Simulation summary

| Compound | System | Method | TS distance between the two Si atoms that become bonded [angstrom] | TS distance between the C and Si atoms that become bonded [angstrom] | R(Si-C) in the transition-state geometry, bond broken [angstrom] | Lower limit of the transition-state imaginary frequency [cm⁻¹] |
|---|---|---|---|---|---|---|
| clean Si(001)-2×1 | reaction SiH3CH3(g) → SiH3* + CH3* (dissociative adsorption; the two halves go to the two atoms of one dimer) at whichever two nearby dimer atoms give the lowest path (bare Si and bare Si), 2.36 nm² cell | r2SCAN+rVV10 | 2.79 | 2.11 | 2.12 | 306 |